{"compound": "ScAlN₂ (scandium aluminum nitride)", "space_group": "P3m1", "system": "-2.25% uniaxial deformation along [11-20], cell otherwise fixed", "method": "rev-vdW-DF2", "calculated band gap [eV]": 3.08}